Calculated properties

With r2SCAN with HSE06 band edges, we obtain for the N self-interstitial in Mg₄TiN₄ in P1̄ (remark: further charges may be stable) a zero-phonon energy for electron capture at a centre of charge +1 of 1.67 eV, a reorganisation energy λ for electron capture by a centre of charge +1 of 0.81 eV, an emission peak energy for radiative electron capture in charge state +1 of 0.86 eV and a luminescence band width at room temperature for capture of an electron by the defect with charge +1 of 0.69 eV.

Calculations on H in an interstitial position in beta-RbNdMo₂O₈ with r2SCAN with HSE06 band edges yield a zero-phonon energy for hole capture at a centre of charge 0 of 3.93 eV, an E_rel (h⁺ capture at q = 0) of 1.08 eV, an average vibrational quantum for hole capture by a center of charge 0 of 85 meV, a classical NMP hole-capture barrier (initial charge state 0) of 1.88 eV, a photoluminescence peak energy for radiative recombination of a valence-band hole with the defect in charge state 0 of 2.85 eV and a full width at half maximum of the emission band at room temperature for hole capture at charge 0 of 0.74 eV.

Calculations on C on O's site in orthorhombic-I HfO2 in Pbca (site 8c at 0.13 0.71 0.37) with r2SCAN with HSE06 band edges yield a zero-phonon energy for electron capture at a centre of charge +3 of 3.14 eV, a reorganisation energy λ for electron capture by a centre of charge +3 of 1.10 eV, an emission peak energy for radiative electron capture in charge state +3 of 2.04 eV and a luminescence band width at room temperature for capture of an electron by the defect with charge +3 of 0.75 eV.

With r2SCAN+rVV10 with HSE06 band edges, we obtain for a substitutional W impurity at the Nb site in Ag₃NbSe₂S₂ in Cmm2 a zero-phonon energy for electron capture at a centre of charge +1 of 1.19 eV, a reorganisation energy λ for electron capture by a centre of charge +1 of 0.06 eV, an emission peak energy for radiative electron capture in charge state +1 of 1.13 eV and a luminescence band width at room temperature for capture of an electron by the defect with charge +1 of 0.13 eV.

Calculations on Ca vacancy in Ca3VN3 in Cmcm (site 4c at 0 0.11 0.25) with r2SCAN with HSE06 band edges (remark: further charges may be stable) yield a zero-phonon energy for electron capture at a centre of charge -1 of 0.95 eV, a reorganisation energy λ for electron capture by a centre of charge -1 of 0.22 eV, a ⟨ħω⟩ (e⁻ capture, initial q = -1) of 59 meV, a S (Huang–Rhys, lower bound) for e⁻ capture at q = -1 of 3.7, a classical barrier for nonradiative electron capture in the -1 charge state of 0.61 eV and an emission peak energy for radiative electron capture in charge state -1 of 0.73 eV.

Calculations on a substitutional Li impurity at the Zn site in BaZn(BO₃)F in P6̄ with r2SCAN with HSE06 band edges (remark: further charges may be stable) yield a zero-phonon energy for electron capture at a centre of charge 0 of 3.87 eV, a reorganisation energy λ for electron capture by a centre of charge 0 of 1.38 eV, a ⟨ħω⟩ (e⁻ capture, initial q = 0) of 81 meV, a S (Huang–Rhys, lower bound) for e⁻ capture at q = 0 of 17.0, a classical barrier for nonradiative electron capture in the 0 charge state of 1.12 eV and an emission peak energy for radiative electron capture in charge state 0 of 2.48 eV.

With r2SCAN with HSE06 band edges, we obtain for a substitutional Mn impurity at the Li site in LiTa₃O₈ in C2/c (remark: further charges may be stable) a zero-phonon energy for electron capture at a centre of charge +2 of 2.56 eV, a reorganisation energy λ for electron capture by a centre of charge +2 of 1.14 eV, a ⟨ħω⟩ (e⁻ capture, initial q = +2) of 69 meV, a S (Huang–Rhys, lower bound) for e⁻ capture at q = +2 of 16.4, a classical barrier for nonradiative electron capture in the +2 charge state of 0.44 eV and an emission peak energy for radiative electron capture in charge state +2 of 1.42 eV.

With r2SCAN+rVV10 with HSE06 band edges, we obtain for the Se self-interstitial in AgCu₂NbSe₄ in P4̄2m a zero-phonon energy for electron capture at a centre of charge +1 of 1.65 eV, a reorganisation energy λ for electron capture by a centre of charge +1 of 0.09 eV, an emission peak energy for radiative electron capture in charge state +1 of 1.57 eV and a luminescence band width at room temperature for capture of an electron by the defect with charge +1 of 0.16 eV.

Calculations on V on Ga's site in Ag2GaAlTe4 in I-4 with r2SCAN+rVV10 with HSE06 band edges yield a zero-phonon energy for hole capture at a centre of charge -1 of 1.24 eV, an E_rel (h⁺ capture at q = -1) of 0.22 eV, an average vibrational quantum for hole capture by a center of charge -1 of 18 meV, a lower-bound Huang-Rhys factor for capture of a hole by the defect with charge -1 of 12.2, a classical NMP hole-capture barrier (initial charge state -1) of 1.19 eV and a photoluminescence peak energy for radiative recombination of a valence-band hole with the defect in charge state -1 of 1.02 eV.

With r2SCAN with HSE06 band edges, we obtain for Ba vacancy in BaCa2MgSi2O8 in P-3 (remark: further charges may be stable) a zero-phonon energy for electron capture at a centre of charge -1 of 5.11 eV, a reorganisation energy λ for electron capture by a centre of charge -1 of 1.53 eV, a ⟨ħω⟩ (e⁻ capture, initial q = -1) of 66 meV, a S (Huang–Rhys, lower bound) for e⁻ capture at q = -1 of 23.0, a classical barrier for nonradiative electron capture in the -1 charge state of 2.09 eV and an emission peak energy for radiative electron capture in charge state -1 of 3.58 eV.

Calculations on C on O's site in A-type Y2O3 in P-3m1 (site 1a at 0 0 0) with r2SCAN with HSE06 band edges (remark: further charges may be stable) yield a zero-phonon energy for electron capture at a centre of charge 0 of 3.01 eV, a reorganisation energy λ for electron capture by a centre of charge 0 of 0.92 eV, a ⟨ħω⟩ (e⁻ capture, initial q = 0) of 52 meV, a S (Huang–Rhys, lower bound) for e⁻ capture at q = 0 of 17.7, a classical barrier for nonradiative electron capture in the 0 charge state of 1.19 eV and an emission peak energy for radiative electron capture in charge state 0 of 2.09 eV.

With r2SCAN with HSE06 band edges, we obtain for a substitutional C impurity at the O site in Sr₂PO₃N in Pnma (Wyckoff 8d, x = 0.23, y = 0.53, z = 0.33) a zero-phonon energy for hole capture at a centre of charge -2 of 3.13 eV, an E_rel (h⁺ capture at q = -2) of 0.94 eV, an average vibrational quantum for hole capture by a center of charge -2 of 67 meV, a lower-bound Huang-Rhys factor for capture of a hole by the defect with charge -2 of 14.0, a classical NMP hole-capture barrier (initial charge state -2) of 1.29 eV and a photoluminescence peak energy for radiative recombination of a valence-band hole with the defect in charge state -2 of 2.20 eV.